First-principles data

Q: What does r²SCAN give for carborundum (SiC) in No. 216 (in biaxial tension in (110), equal strains in the plane, free along its normal)?
A: The stiffness of the softest long-wavelength acoustic wave (at 14% biaxial strain) is 44.4 GPa.

Q: What does r²SCAN give for cobalt disilicide (CoSi2) in No. 225 (fluorite-type structure, under a constant hydrostatic tension of 2 GPa, in shear on (001) along [110], other stresses relaxed, stress and strain counted from the hydrostatic state)?
A: The stiffness of the softest long-wavelength acoustic wave (at 10.5% shear strain) is 17.1 GPa.

Task: estimate the r²SCAN result for pentatungsten trisilicide (W5Si3) in No. 140 (W5Si3-type structure, in tension along [001], other stresses relaxed) (remark: past the first instability in r2SCAN).
Answer: stiffness of the softest long-wavelength acoustic wave (at 7.5% tensile strain) -136.5 GPa, stiffness of the softest long-wavelength acoustic wave (at 12.5% tensile strain) 20.8 GPa, stiffness of the softest long-wavelength acoustic wave (at 20% tensile strain) -513.9 GPa and stiffness of the softest long-wavelength acoustic wave (at 30% tensile strain) -23.6 GPa

Task: estimate the r²SCAN result for titanium trialuminide (TiAl3) in No. 139 (D022 structure, in shear on (001) along [110], other stresses relaxed).
Answer: stiffness of the softest long-wavelength acoustic wave (at 14% shear strain) 33.7 GPa and stiffness of the softest long-wavelength acoustic wave (at 17.5% shear strain) 25.5 GPa